HSE06 run on vacancy of Se beside a vacancy of Se across the layer in free-standing monolayer 2H-WSe2 (remark: such values missed their lab check) finished: (1-/0) acceptor level above the valence band = 1.64 eV, (1-/0) acceptor level below the conduction band = 0.44 eV, vacuum-aligned ε(0/-1) = -3.84 eV, (2-/1-) double acceptor level above the valence band = 2.48 eV, (2-/1-) double acceptor level below the conduction band = -0.41 eV, vacuum-aligned ε(-1/-2) = -2.99 eV
HSE06 run on alpha-quartz SiO2 in P3221, Pt on Si's site, net spin 1 μB at charge -1 and 0 μB at charge -2, in a metastable form at charge -2 finished: (2-/1-) double acceptor level above the valence band = 5.44 eV, (2-/1-) double acceptor level below the conduction band = 2.38 eV
DD-r2SCAN run on wurtzite GaN, defect pair of the nitrogen self-interstitial and a phosphorus-on-nitrogen substitution (N_i–P_N), lowest-energy structure taken separately for each charge (remark: not checked against measurements) finished: (1-/0) acceptor level above the valence band = 3.14 eV, pressure dependence of the (0/-1) level above EV, d(ET − EV)/dP = 6 meV/GPa, pressure coefficient of the energy separation from the (0/-1) level up to the CBM = 32 meV/GPa
r2SCAN with HSE06 band edges run on cubic BN, interstitial zinc (Zn_i) (remark: a lower state may be missing; the guest may have taken a host atom's site; not converged with the cell's size; the host's gap may be too narrow) finished: (1-/0) acceptor level above the valence band = 4.28 eV, (1-/0) acceptor level below the conduction band = 1.51 eV, (2-/1-) double acceptor level above the valence band = 5.15 eV, (2-/1-) double acceptor level below the conduction band = 0.64 eV
G₀W₀@r2SCAN + r2SCAN relaxation energies run on α-Ga2O3, chromium-on-gallium substitution (Cr_Ga) (remark: less sure for a partly filled d or f shell; the host's gap may be too narrow; not converged with the cell's size; not checked against measurements) finished: (2+/3+) triple donor level above the valence band = 1.00 eV
HISS run on beta-Si3N4, silicon-on-nitrogen antisite (Si_N), N sublattice position coordinated by 3 Si atoms, mean separation 1.74 Å, total spin magnetization 1 μB (charge state 0), 0 μB (charge state -1), metastable state of the 0 defect (remark: one charge is never the lowest (negative U); this method missed its lab check) finished: (1-/0) acceptor level above the valence band = 3.19 eV, (1-/0) acceptor level below the conduction band = 3.43 eV
HSE06 run on HfZrO4 in Cmmm, interstitial titanium (Ti_i) (remark: a lower state may be missing; less sure for a partly filled d or f shell; the host's gap may be too narrow; this method missed its lab check) finished: (3+/4+) transition level above the valence band = 2.80 eV, (3+/4+) transition level below the conduction band = 2.52 eV, (2+/3+) triple donor level above the valence band = 3.80 eV, (2+/3+) triple donor level below the conduction band = 1.52 eV, (1+/2+) double donor level above the valence band = 4.37 eV, (1+/2+) double donor level below the conduction band = 0.95 eV
G₀W₀@r2SCAN + r2SCAN+rVV10 relaxation energies run on cristobalite-like GeSe2 in I-42d, H on Se's site (remark: not converged with the cell's size; not checked against measurements) finished: (0/1+) donor level above the valence band = 0.96 eV, (1-/0) acceptor level above the valence band = 1.10 eV
r2SCAN with HSE06 band edges + a polaron self-interaction correction run on InAl7N8 in Cm, zinc-on-aluminum substitution (Zn_Al), ordered alloy, Wyckoff position 4b, coordinated by 4 N at an average distance of 1.90 Å (remark: may be too deep; the host's gap may be too narrow; this method missed its lab check) finished: (1-/0) acceptor level above the valence band = 1.21 eV, (1-/0) acceptor level below the conduction band = 3.32 eV
DD-r2SCAN run on m-HfO2, defect pair of the oxygen vacancy and a fluorine-on-oxygen substitution (V_O–F_O), lowest-energy structure taken separately for each charge (remark: its two charges lie on unlike sites or axes; not checked against measurements) finished: (0/1+) donor level above the valence band = 5.49 eV, pressure dependence of the (+1/0) level above EV, d(ET − EV)/dP = 10 meV/GPa, pressure coefficient of the energy separation from the (+1/0) level up to the CBM = -2 meV/GPa
PBEsol on r2SCAN geometries run on added Ru atom in a-Al3O3N, mean over the most stable site of each cell (remark: not checked against measurements; a learned potential made the glass) finished: (3+/4+) transition level above the valence band = 0.21 eV, (2+/3+) triple donor level above the valence band = 0.44 eV, (1+/2+) double donor level above the valence band = 1.52 eV, (0/1+) donor level above the valence band = 1.90 eV, (1-/0) acceptor level above the valence band = 2.91 eV
HSE06 run on theta-Al2O3 in C2/m, F on O's site next to a vacancy of O, in its lowest form at each charge (remark: not checked against measurements) finished: (0/1+) donor level above the valence band = 5.77 eV, pressure dependence of the (+1/0) level above EV, d(ET − EV)/dP = 12 meV/GPa, pressure coefficient of the energy separation from the (+1/0) level up to the CBM = 34 meV/GPa
r2SCAN+rVV10 run on an adatom of Ti on free-standing monolayer WS2 (2H) under 4% biaxial tension (remark: such values missed their lab check) finished: (1+/2+) double donor level above the valence band = -0.36 eV, (1+/2+) double donor level below the conduction band = 1.38 eV, vacuum-aligned ε(+2/+1) = -6.05 eV, (0/1+) donor level above the valence band = 0.22 eV, (0/1+) donor level below the conduction band = 0.80 eV, vacuum-aligned ε(+1/0) = -5.47 eV
dielectric-dependent range-separated hybrid r2SCAN run on Ni adsorbed on free-standing single-layer GaS (remark: the same atoms are lower as another defect; an unsure charge correction; such values missed their lab check) finished: (2-/1-) double acceptor level above the valence band = 4.06 eV, (2-/1-) double acceptor level below the conduction band = 0.23 eV, vacuum-aligned ε(-1/-2) = -3.27 eV
G₀W₀@r2SCAN + r2SCAN relaxation energies run on polar orthorhombic ZrO2, boron-on-zirconium substitution (B_Zr) (remark: the carriers may be the host's own; a charge may not be stable; the host's gap may be too narrow; the carriers probably lie mostly on the host's atoms; not converged with the cell's size; not checked against measurements) finished: (2+/3+) triple donor level above the valence band = 0.89 eV
HSE06 run on yttrium aluminum garnet (Y3Al5O12), interstitial arsenic (As_i) (remark: a lower state may be missing; an unsure finite-size correction; the host's gap may be too narrow; this method missed its lab check) finished: (3+/5+) transition level above the valence band = 1.54 eV, (3+/5+) transition level below the conduction band = 4.75 eV